First-principles data

formula & symmetry & case & functional & remark & result \\
\hline
Y4Te3Se4 & C2/m & - & r²SCAN+SOC & - & undoped carriers of each sign (900 K) 3e+16 per cm³ \\
TiTaO4 & Cmmm & - & PBEsol+U & - & static dielectric constant 66.2 \\
strontium borohydride (Sr(BH$_{4}$)$_{2}$) & Pbcn & conduction electrons & r²SCAN+SOC & - & Seebeck coefficient at 300 K (doping 1e+18 per cm³) -568 μV/K; Seebeck coefficient at 300 K (doping 1e+19 per cm³) -371 μV/K; Seebeck coefficient at 300 K (doping 1e+20 per cm³) -188 μV/K; Seebeck coefficient at 300 K (doping 1e+21 per cm³) -68 μV/K \\
Ta$_{5}$Ge$_{3}$ & I4/mcm & at 300 K & DFT-r2SCAN & metallic, and in good metals electrons carry most of the heat; the lattice part leaves out scattering by electrons, so may be too high & electronic thermal conductivity by Wiedemann Franz at 300 K 22 W/(m K); lattice thermal conductivity 9.2 W/(m K); isotopically pure lattice thermal conductivity 9.3 W/(m K); lattice thermal conductivity in 100 nm grains 5.2 W/(m K); lattice thermal diffusivity 3.9 mm²/s; isochoric heat capacity 2.36 MJ/(m³ K); heat capacity weighted anharmonic linewidth percent of frequency 0.46 \\
Zn$_{2}$Sn$_{3}$O$_{8}$ & P6$_{3}$mc & at 300 K & DFT-r2SCAN & - & lattice thermal conductivity (a) 9.2 W/(m K); lattice thermal conductivity (b) 9.2 W/(m K); lattice thermal conductivity (c) 5.2 W/(m K) \\
HfTi$_{7}$N$_{8}$ & Fm$\bar{3}$m & - & PBEsol+SOC & - & plasma energy 7.1 eV; root mean square Fermi speed 0.68 ×10⁶ m/s; coupling weighted logarithmic mean phonon energy 34 meV; coupling weighted root mean square phonon energy 42 meV; lambda times mean square phonon energy 1200 meV²; phonon energy below which half of lambda lies 30 meV \\
KVO(PO4) & P212121 & - & r²SCAN+U and HSE06 & - & elastic constant (C11) 72.9 GPa; elastic constant (C12) 17.9 GPa; elastic constant (C13) 22.6 GPa; elastic constant (C22) 56.3 GPa; elastic constant (C23) 40.2 GPa; elastic constant (C33) 74.2 GPa \\
Cs2Al2Si3O10 & Fdd2 & holes & r²SCAN+SOC & - & Seebeck coefficient at 300 K (doping 1e+18 per cm³) 682 μV/K; Seebeck coefficient at 300 K (doping 1e+19 per cm³) 484 μV/K; Seebeck coefficient at 300 K (doping 1e+20 per cm³) 288 μV/K; Seebeck coefficient at 300 K (doping 1e+21 per cm³) 106 μV/K \\
α-divanadium carbide & - & at 600 K & DFT-r2SCAN & metallic, and in good metals electrons carry most of the heat; by r2SCAN, their part is 15 W/(m K) at 300 K; the lattice part leaves out scattering by electrons, so may be too high & lattice thermal conductivity within one 100 nm grain (a) 16 W/(m K); lattice thermal conductivity within one 100 nm grain (b) 13 W/(m K); lattice thermal conductivity within one 100 nm grain (c) 18 W/(m K) \\
L21-Ni$_{2}$TiAl & - & - & DFT-r2SCAN & - & highest mode slope 3.1 cm-1/GPa; highest mode Gruneisen parameter 1.69; least Gruneisen parameter of modes from 50 cm-1 1.69; bulk modulus 181 GPa \\
CaAlGeF & P4/nmm & at 300 K & DFT-r2SCAN & - & median speed (heat carriers along the worst direction) 2.2 km/s; median lifetime (heat carriers along the worst direction) 16 ps \\
AsSe$_{2}$ & C2 & - & r²SCAN and r²SCAN+rVV10 & signs depend on the cell's orientation & Pockels coefficient (r22) 20.4 pm/V; Pockels coefficient (r12) 1.59 pm/V; Pockels coefficient (r32) 1.29 pm/V; Pockels coefficient (r43) 0.87 pm/V; Pockels coefficient (r52) 0.65 pm/V; Pockels coefficient (r41) 0.44 pm/V \\